Q: What does transition-state theory on r²SCAN+rVV10 give for the reaction O-[C3H9Si]* + AlMe2(OiPr) → O-AlMe(OiPr)* + [C3H9Si]Me (AlMe2(OiPr) = isopropoxodimethylaluminium) at a full inhibitor layer of (dimethylamino)trimethylsilane (bound by SiMe3(NMe2) + H* → SiC3H9* + C2H7N; 2.8 per nm²) on OH-terminated amorphous SiO₂ (4.1 OH nm⁻²) (1.45 nm² slab cell, gas phase at 10 Pa) (remark: not checked against measurements; one patch of a glass that a learned potential made; the slab has a lower form; with estimated vibrations)?
A: The log10 of the prefactor of the reaction from the adsorbed state in s⁻¹ (250 °C) is 9.0 and the log10 of the rate constant of the reaction from the adsorbed state in s⁻¹ (250 °C) is -6.4.

Task: estimate the transition-state theory on r²SCAN+rVV10 result for the reaction HfCpCl3 → Hf(C5H5)Cl2* + Cl* (HfCpCl3 = trichloro(cyclopentadienyl)hafnium) at a full inhibitor layer of aniline (bound by aniline → C6H6N* + ½ H2; 1.9 per nm²) on Ru (0001), bare (1.57 nm² slab cell, gas phase at 10 Pa) (remark: not checked against measurements; an unconfirmed saddle; the inhibitors move aside, over an unknown barrier; with estimated vibrations).
Answer: log10 of the prefactor of the reaction from the adsorbed state in s⁻¹ (250 °C) 13.1 and log10 of the rate constant of the reaction from the adsorbed state in s⁻¹ (250 °C) -5.5